Calculated properties

Compound, Case, Method, Remark, Result
unsupported 4-cation-layer (011) slab cleaved from ferroelectric o-HfO2 (Pca21), "c as polar axis, positive polar surface functionalized with OH⁻ and negative one with H⁺, areal density 1 per 37 Å² each", r²SCAN+rVV10, not checked against measurements; sensitive to the arrangement of H, "vacuum level step across the film (positive-polarization side minus negative-polarization side) 1.16 eV; ionisation energy minus that of the adsorbate-free film (taken from the bulk valence band edge, mean of both sides) 0.15 eV"
unsupported 8-cation-layer (101) slab cleaved from ferroelectric o-Hf0.5Zr0.5O2 (Pca21), "polar axis c, Hf and Zr in alternate planes, with 1 × (O²⁻ added on the positive face and O²⁻ taken off on the negative face) per 37 Å² cell", LDA on r²SCAN+rVV10 geometries, not checked against measurements; it may have no barrier to the lower form; only metastable, vacuum level step across the film (positive-polarization side minus negative-polarization side) 2.21 eV
unsupported 8-cation-layer (101) slab cleaved from ferroelectric o-ZrO2 (Pca21), "c as the polar axis, uptake of 1 NH3 per surface in a 37 Å² cell", r²SCAN on r²SCAN+rVV10 geometries, not checked against measurements; it may have no barrier to the lower form; sensitive to the arrangement of H; only metastable, vacuum level step across the film (positive-polarization side minus negative-polarization side) -1.28 eV